Simulation summary

gas-phase reaction Ge(OtBu)4 + H2O → Ge(OH)(OtBu)3 + tBuOH by transition-state theory on r²SCAN-D4//PBE0-D3(BJ) (remark: not checked against measurements; the barrier from the reactants' complex may be much higher) -> decadic logarithm of the rate per molecule (s⁻¹) at T = 200 °C with 100 Pa of the co-reactant -5.7, decadic logarithm of the rate per molecule (s⁻¹) at T = 300 °C with 100 Pa of the co-reactant -4.3, decadic logarithm of the rate per molecule (s⁻¹) at T = 400 °C with 100 Pa of the co-reactant -3.3
slab model of the orthorhombic Pca21 Hf0.5Zr0.5O2 (111) surface (free-standing, 5 cation layers), polar axis along c, alternating Hf and Zr planes, 4 H2O adsorbed per 45 Å² surface cell on each side by LDA on r²SCAN+rVV10 geometries (remark: the same calculation in r2SCAN+rVV10 missed its lab check; includes the effect of the field from its faces' net charge) -> ΔE per adsorbed H2O with respect to the clean film (negative when adsorption is favored) -1.548 eV
Rh single atom + V_Se(top) in free-standing 1T-HfSe2 monolayer by HSE06+rVV10 on r²SCAN+rVV10 geometries (remark: the same calculation in r2SCAN+rVV10 missed its lab check) -> E_ads at the most favorable site, referenced to the isolated atom, positive for binding 5.01 eV, relative energy of the deepest site (zero: adatom on pristine sheet) -1.19 eV
nonpolar o-phase (Pbcn) ZrO2 (110) film with 4 layers of metal ions and vacuum on both sides, 5.0 x 5.6 x 5.2 Å reference cell for hkl, uncovered surfaces by HSE06 on r²SCAN+rVV10 geometries (remark: not checked against measurements; the Pbcn crystal isn't quite a minimum; it may have no barrier to the lower form; only metastable; the k-mesh can miss a band edge) -> electron affinity (EA) based on the bulk conduction band edge, averaged over the top and bottom surfaces 1.05 eV
a-InGaZnO4 (low density, 5.24 g/cc), In atom (with a share of the trapped electrons; neighbours O at 2.15, 2.18, 2.31 and 2.35 Å; nearest metal Zn at 2.64 Å; 2.8 Å from the defect) at interstitial H (charge -1; as a hydroxyl; nearest metals Ga at 2.5 Å, In at 2.8 Å, Zn at 3.1 Å, Ga at 3.2 Å and Zn at 5.4 Å) by LAK on r²SCAN geometries (remark: such values missed their lab check, which had only other elements; a learned potential made the glass; it may ionize in a larger cell; metals trap two of the electrons, and in HSE06 such forms are almost never as stable as charge +1; includes a lasting rearrangement of the glass) -> QCC C_Q for In-115 281 MHz, EFG asymmetry parameter η 0.79
Al (aluminum) [Fm-3m], Si_Al + O_i defect complex, supercell, N_sites = 108 by DFT-r2SCAN -> Si–O distance in the lowest-energy configuration found 3.29 Å
amorphous mixed oxide of indium, gallium and zinc in the atomic proportions 4:2:3, O atom (bonded to 3 In and 1 Zn at 2.04 to 2.34 Å), sample 4, generated by quenching, no defect introduced by HSE06 on r²SCAN geometries (remark: such values missed their lab check; a learned potential made the glass) -> ¹⁷O quadrupolar coupling constant C_Q -0.68 MHz
Ni2Si [Pnma], O trapped at a vacancy of Ni, the lowest of the inequivalent Ni sites, O next to 2 Si and 2 Ni by DFT-r2SCAN (remark: rough, from a coarse k-mesh) -> defect relaxation volume 4.0 Å3
charge-compensated Al/Y co-doped polar orthorhombic Hf0.5Zr0.5O2 (Pca2_1) with Al on 6.25% and Y on 6.25% of cation sites and vacancies on 3.12% of O sites, no applied stress, one SQS realization with cell contents Hf14Zr14Al2Y2O62 by DFT (LDA) (remark: not checked against measurements) -> calculated band gap E_g (counting any defect levels) 3.50 eV
the reaction Ta(CH3)3Cl2* + SiCl3* → Ta(CH3)3Cl* + SiCl4* on Si-terminated TaSi2(10-12) by RPBE//rev-vdW-DF2 -> E_a relative to separately adsorbed reactants 1.58 eV
(0001) surface of β-Si3N4 with 6.0 NH2 nm⁻² and 6.0 NH nm⁻², etch step (*N)SiF3 + H2O(g) + H2O(g) → *NH + H2O(g) + SiF3(OH)(g) (H2O breaking the last Si-N back bond, with a second H2O as the proton's relay; once the site has reacted with 2 HF; the site also has a dative bond), cell area 1.50 nm² by ωB97M-V//r²SCAN+rVV10 with a CCSD(T) cluster correction (remark: r2SCAN+rVV10 missed its lab check on barriers; a higher saddle may lie on the way; other bonds change too; the reference surface relaxed to a lower form) -> intrinsic activation energy (relative to the adsorbed reactant) 1.27 eV, transition-state energy relative to the separated reactants 0.21 eV
gaseous (tert-butyl)tris(dimethylamido)tin (Sn(tBu)(NMe2)3), C atom (bonded to 3 C and Sn), isolated molecule by HSE06 ΔSCF on r²SCAN+rVV10 geometries -> binding energy E_b of the carbon 1s level with respect to the vacuum level on a scale anchored to one measured peak 290.12 eV, C 1s binding energy shift relative to C bonded to 4 H in gas-phase CH4 -0.72 eV